First-principles data

(0001)-oriented β-Si₃N₄ with surface concentrations of 6.0 × 10¹⁴ NH₂/cm² and 6.0 × 10¹⁴ NH/cm², surface N atom (bonded to 2 Si, and to Ga of the adsorbate; 1.4 Å below the adsorbate-free surface's top heavy atom) beside the adsorbed product of the step N-H* + GaEt3 → N-GaEt2* + C2H6, θ = 0.67 nm⁻² by r²SCAN ΔSCF on r²SCAN+rVV10 geometries (remark: its lab check passed, but had no case like this; the product may have lower forms) → EB(N 1s) (adsorbate-free surface E_vac = 0, calibrated to one experimental line) 400.00 eV, N 1s chemical shift referenced to the substrate's own N 1s line -0.42 eV, initial-state term of ΔEB(N 1s) relative to the substrate line -0.23 eV, N 1s final-state shift vs. the substrate line -0.19 eV